Calculated properties

| formula | space group | case | functional | remark | result |
|---|---|---|---|---|---|
| AlInO3 | R-3 | - | r²SCAN | - | calculated minimum direct band gap 3.541 eV |
| TiZr3O8 | I4/mmm | - | r²SCAN | doubtful | hole effective mass (harmonic mean over directions) 0.720 m_e |
| MnFeSi | P63/mmc | using the MnFeGe cell parameters | r²SCAN | - | magnetic moment per atom 1.8 μB/atom |
| NaAgClBr | R3m | - | PBE | - | c13 21.64 GPa; c33 37.68 GPa; c44 4.67 GPa |